DFT results

## BaPt4B4 in I4/m
r²SCAN+SOC results
electronic density of states near the Fermi level (within about 0.2 eV): 0.201 states/eV per atom

## Zr4PtCu in I422
HSE06 results
electronic density of states near the Fermi level (within about 0.2 eV): 0.769 states/eV per atom

## V2CoPd in P4/mmm
LDA results
electronic density of states near the Fermi level (within about 0.2 eV): 1.184 states/eV per atom
Fermi velocity averaged over the Fermi surface: 3.065 10⁵ m/s

## Mg3Y2Sc in P4/mmm, (110)-oriented surface, 7.8 Å thin film
PBEsol results
electronic density of states near the Fermi level (within about 0.2 eV): 1.351 states/eV per atom